VASP (PBE) and PyCCE predicts that NV in diamond (charge state −1, cap: Ge, strain: (+2, +1, 0)%, ¹³C abundance: 0.57%) has a ¹³C isotropic hyperfine constant a at the C1 site of 92.2 MHz, a nuclear-spin memory qubits per defect center of 0.168, an inhomogeneous spin coherence time of 4.12 µs and a Hahn-echo coherence time T_2 of 1.75 ms.